First-principles data

A Si atom (in I3Si; bonded to 3 I, and to O of the surface) of reacted SiI4 (split into I3Si (on Hf and O) and I (on Hf)) on hydroxylated monoclinic HfO2 (-111) facet with 2.3 terminal OH and 2.3 μ-OH groups per nm² (0.76 nm⁻² coverage) was studied in r2SCAN on r2SCAN+rVV10 geometries (remark: other products may be lower), where its Bader charge of Si (ground state) equals 2.36 e, its Bader charge of Si (with the core hole, counting its charge) equals 1.22 e and its adsorbate's gain of Bader electrons with the core hole (which overstates the charge transfer) equals 0.30.